Within DFT (PBEsol), Ru migration along the coincidence-lattice interface of Rh(111) with Si-terminated 3C-SiC(111) (4:3 heterointerface supercell, azimuthal angle 30°, misfit strain of 0.7% and 0.7% accommodated in SiC) (remark: the same calculation in r2SCAN missed its lab check; an idealized interface) is found to have a migration barrier of the pair of substitutional Ru and a vacancy on Rh sites (along [-101]) of 2.12 eV and a migration barrier of the pair of substitutional Ru and a vacancy on Rh sites (along [1-21]) of 2.12 eV.